Simulation summary

Calculations on the reaction N-H* + Mo(NtBu)2(NMe2)2 → N-Mo(NtBu)(NHtBu)(NMe2)2* (Mo(NtBu)2(NMe2)2 = bis(tert-butylimido)bis(dimethylamido)molybdenum) on AlN(0001) with 3/4 ML NH₂ and 1/4 ML NH₃ on the top-layer Al atoms (1.00 nm² periodic slab, gas held at 10 Pa) with transition-state theory on r2SCAN+rVV10 (remark: this method missed its lab check on sticking probabilities; a lower path may exist; crowded by its periodic images; the polar slab has an unscreened field; the product can fall back, so it assumes a further step that takes 1 s; the saddle may be that of another motion; with estimated vibrations) yield a common logarithm of the net per-site reaction rate in s⁻¹ at 150 °C, competition from other reactions ignored of -26.9, a common logarithm of the net per-site reaction rate in s⁻¹ at 250 °C, competition from other reactions ignored of -25.4, a common logarithm of the net per-site reaction rate in s⁻¹ at 350 °C, competition from other reactions ignored of -24.4 and a common logarithm of the net per-site reaction rate in s⁻¹ at 450 °C, competition from other reactions ignored of -23.7.
Calculations on aqueous [GeF4-F]⁻ (prior to attack on the bond marked by the dash) with B3LYP-D4/C-PCM yield a Ge–F(leaving group) distance of 1.768 Å.
With r²SCAN, we obtain for an O atom (bonded to 3 In and 1 Zn; to 3 In and 1 Ga without the defect; 2.70 Å from the defect) at interstitial H (charge -1; as a hydroxyl; nearest metals Ga at 2.5 Å, Ga at 2.6 Å, In at 2.7 Å, In at 2.7 Å and In at 2.8 Å) in amorphous multicomponent oxide with In, Ga and Zn cations in a mole ratio of 2:1:1 (remark: such values missed their lab check; a learned potential made the glass; metals trap two of the electrons, and in HSE06 such forms are almost never as stable as charge +1; includes a lasting rearrangement of the glass) an electric quadrupole coupling constant C_Q of the O-17 nucleus of -1.44 MHz and an electric field gradient asymmetry parameter of 0.79.
Calculations on single Cu adatom on a free-standing pristine 1H-NbS₂ monolayer with RPBE on rev-vdW-DF2 geometries (remark: not checked against measurements) yield a trans-sheet penetration energy barrier measured from the as-landed position of 3.03 eV.
With harmonic transition-state theory on r2SCAN+rVV10//rev-vdW-DF2, we obtain for the reaction Co(cyclo[CCHCHCHCH])(Cp)* → Co(Cp)* + cyclo[CCHCHCHCH]* on Co(0001) (remark: the same calculation in rev-vdW-DF2 missed its lab check on barriers; the saddle has no imaginary mode on a rigid slab; its magnetic state may differ from rev-vdW-DF2's) a lg(k_rev/s⁻¹) at 300 °C, site-normalised, unit coverages of 13.0.
Calculations on Fe(CHO₂)(H₂O)₅²⁺ (aq) (octahedral, sextet, ligand bound by 1 carboxyl O; ligand, in any protonation state: formate) with ωB97M-V/SMD//B3LYP-D4 with 12 explicit outer waters yield a summed IAO partial charge of the outer waters of 0.79 e.
With PBEsol ΔSCF on r2SCAN+rVV10 geometries, we obtain for a surface Hf atom (bonded to 6 O, and to O of the adsorbate; 3.2 Å below the adsorbate-free surface's top heavy atom) beside intact adsorbed SiMe3(OMe) on OH-terminated amorphous HfO₂ (6.7 OH nm⁻²) (at a coverage of 0.84/nm²) (remark: its lab check passed, but had no case like this; one small patch, and a learned potential made the glass; less sure for a transition metal in a compound) a Hf 4f7/2 chemical shift referenced to the substrate's own Hf 4f7/2 line of 0.26 eV.
With rev-vdW-DF2, we obtain for Al(CH₃)₂F(a) → Al(CH₃)₂(a) + F(a) on the Al-terminated (100) face of RuAl (remark: this method puts whole depositions too far uphill) an energy of reaction with all species adsorbed separately of 0.81 eV.
Calculations on RuO4 adsorbed on amorphous WO₃ surface bearing 4.1 OH groups per square nanometer, a model of the native oxide on W metal (1.46 nm² supercell) with r2SCAN+rVV10 (remark: one patch of a glass that a learned potential made) yield a Δμ per cell on adsorption (positive for positive end outward) of 0.00 e Å, a ΔE_ZPE of adsorption of 0.02 eV and a harmonic entropy change of adsorption, ΔS_ads(250 °C, 1 bar) of -146 J/(mol K).
With LC-ωPBE-D3(BJ)/SMD//B3LYP-D4, we obtain for the cleavage of the Si–Si bond in the Si cluster model SiH₂(OH)-SiH₂OH by aqueous F⁻ (plus 3 explicit H2O, etchant conc. 1 M, proceeding associatively) (remark: this method missed its lab check; in ωB97M-V/SMD it lies below a neighboring minimum, so is no barrier from that side) a free energy of the H-transfer transition state TS3 relative to the isolated reactants at 25 °C of 72.7 kJ/mol.
Calculations on an ordered monolayer of the carboxylic acid C19H38O2 (R-COOH → RCOO* + ½ H2, R = octadecyl) on pristine Mo(110) (1-molecule cell, 3.58 molecules/nm²) with optB88-vdW on rev-vdW-DF2 geometries (remark: not checked against measurements; a carboxylate has bent over, and binds through its carbon too) yield a ΔE_rxn per molecule (vs uncoated surface + gas, negative if favourable) of -4.57 eV.
With HSE06, we obtain for the complex formed by substitutional nitrogen on the carbon site and substitutional phosphorus on the carbon site (N_{C}–P_{C}) in 4H-CSi (4H polytype, charge +1, spin 1/2, on the hexagonal site of C and the hexagonal site of C, about C1 symmetry, nucleus: P with 4 Si at 2.15 to 2.20 Å, part of the defect, 2.2 Å from the atom with the most spin) (remark: sensitive to the k-mesh; the isotropic part lacks core polarization) a ³¹P Fermi contact hyperfine constant of 112 MHz and a ³¹P anisotropic hyperfine coupling constant b (A∥ = a + 2b) of 3.34 MHz.
Calculations on a CuInP2S6-type monolayer of CuInP2Se6 (relaxed from a polar start, dipole pointing up) with LDA (remark: the same calculation in r2SCAN+rVV10 missed its lab check) yield a height of the mobile cation above the layer's middle of 1.302 Å.
Calculations on Al(N(CH₃)₂)F* → Al(N(CH₃)₂)* + F* on the Al/Ni-terminated NiAl(110) surface with harmonic transition-state theory on optB88-vdW//rev-vdW-DF2 (remark: the same calculation in rev-vdW-DF2 missed its lab check on barriers) yield a 200 °C forward rate constant, log10(k/s⁻¹) of 2.4, a 300 °C forward rate constant, log10(k/s⁻¹) of 4.6, a 400 °C forward rate constant, log10(k/s⁻¹) of 6.0 and a lg(k_rev/s⁻¹) at 300 °C, site-normalised, unit coverages of 13.1.
Calculations on A15 BiNb₃ (at the r2SCAN equilibrium geometry) with HSE06 yield a ρ₀λ figure of merit in the constant-mean-free-path approximation of 39.3 ×10⁻¹⁶ Ω m².
With HSE06 on r2SCAN geometries, we obtain for an O atom (bonded to 2 In and 2 Zn; 2.90 Å from the defect) at interstitial H (charge -1; as a hydroxyl; nearest metals Zn at 2.3 Å, Zn at 2.5 Å, In at 2.6 Å, In at 2.6 Å and In at 2.9 Å) in amorphous multicomponent oxide with In, Ga and Zn cations in a mole ratio of 3:1:2 (remark: such values missed their lab check; a learned potential made the glass; it may ionize in a larger cell; metals trap two of the electrons, and in HSE06 such forms are almost never as stable as charge +1) an electric quadrupole coupling constant C_Q of the O-17 nucleus of -2.11 MHz.
With LAK with a full core hole on r2SCAN geometries, we obtain for an O atom (neighbours Ga at 1.93 Å (which has 6 O), Ga at 1.95 Å (5 O), In at 2.18 Å (5 O)) in a-InGaZnO₄ model prepared by cooling at 270 K/ps (defect-free, melt-quenched sample 1, broadened by 1 eV, energy scale aligned to the experimental peak of ZnO) (remark: not checked against measurements; a learned potential made the glass) a σ_peak (O K-edge absorption, 1st of 5 peaks) of 0.77 Mb, an absolute height of the 2nd of 5 peaks in the oxygen K-edge absorption spectrum of 0.88 Mb, a σ_peak (O K-edge XAS, peak 3 of 5) of 0.83 Mb, a maximum cross-section of the 4th of 5 peaks in the O K-edge absorption spectrum of 0.38 Mb and a maximum cross-section of the 5th of 5 peaks in the O K-edge absorption spectrum of 0.37 Mb.
Calculations on one Kr atom on free-standing pristine hexagonal bilayer SiO2 with rev-vdW-DF2 on r2SCAN+rVV10 geometries (remark: r2SCAN+rVV10 missed its lab check on the few such cases measured; partly strain, at r2SCAN+rVV10's lattice constant) yield a ΔE (free gas → permeation TS) of 1.83 eV, an E_a for membrane permeation (from the physisorbed state) of 1.95 eV and a ΔE‡ (in-pore well → highest point of the path through) of 1.49 eV.
Calculations on trimethylaluminium adsorbed on a full inhibitor layer of aniline (bound by aniline + OH* → C6H6N* + H2O; 4.5 per nm²), less one molecule per cell, on amorphous Al₂O₃ surface with an OH density of 7.2 nm⁻² (1.11 nm² supercell) with r2SCAN+rVV10 (remark: not checked against measurements; one patch of a glass that a learned potential made; the slab has a lower form) yield a non-dissociative adsorption energy (negative if bound) of -1.01 eV.
With DD-PBE0 + transition-state theory with r2SCAN prefactors, we obtain for oxygen vacancy in amorphous In–Ga–O (In:Ga = 1:1) (180-atom supercell, sample 6) (remark: a learned potential made the glass; not checked against measurements) a log10 of the defect diffusivity in cm²/s, charge +2, 100 °C of -20.4, a log10 of the defect diffusivity in cm²/s, charge +2, 200 °C of -16.1, a log10 of the defect diffusivity in cm²/s, charge +2, 300 °C of -13.3 and a log10 of the defect diffusivity in cm²/s, charge +2, 400 °C of -11.3.
With ωB97M-V/SMD//B3LYP-D4 with no outer waters, we obtain for the monocation [Cd(HO₂)(H₂O)₅]⁺ in water solution (octahedral, singlet, ligand bound by 1 O, protonated at O; ligand, in any protonation state: peroxide) (remark: a structure keeps a stray imaginary mode) an intrinsic atomic orbital partial charge on cadmium of 1.58 e, a total IAO charge on coordinated HO₂ of -0.80 e, an average net charge per water ligand from IAO population analysis of 0.04 e and a partial charge on the most positive H atom from intrinsic atomic orbital analysis of 0.432 e.
With DD-PBE0, we obtain for oxygen vacancy in amorphous In–Ga–Zn–O (In:Ga:Zn = 2:1:3) (mean value over the sites) (remark: a learned potential made the glass; not checked against measurements; in r2SCAN it would probably ionise first at most sites; a larger cell would probably lower r2SCAN's barrier at most sites) a lowest single-hop vacancy migration barrier, charge 0 of 1.62 eV.
Calculations on a self-supporting film (orientation (101̄0), thickness 0.7 nm) of Ru (P6₃/mmc) (ordered fluorine adlayer of 8.7 atoms per nm² on top of a slab of 6 atomic layers, each face cut at a plane of ruthenium 0.78 Å above the next plane) with r²SCAN (remark: magnetic here, unlike the bulk, perhaps spuriously; functionals differ widely on its moments) yield a largest local magnetic moment on any atom of 0.44 Bohr magnetons, a min. on-site moment μ_min (negative if antiparallel to μ_max) of -0.05 Bohr magnetons and a net total of the atom-resolved magnetic moments (7-atom cell) of 0.55 Bohr magnetons.
Calculations on solid Zr(C17H33N2Si2)(Me) (C17H33N2Si2 has SMILES CC(C)(C)[N-][Si](C)(C)c1ccc[c-]1[Si](C)(C)[N-]C(C)(C)C) (molecular crystal, space group P21/c, 4 formula units per primitive cell) with r2SCAN-D4//rev-vdW-DF2 (remark: the same calculation in rev-vdW-DF2 missed its lab check on differences between like compounds) yield a static-lattice sublimation energy of 107.7 kJ/mol, a molar enthalpy of sublimation at T = 298 K, taken as the electronic sublimation energy minus 2RT of 102.8 kJ/mol and a D4 contribution to ΔE_sub (static) of 79.0 kJ/mol.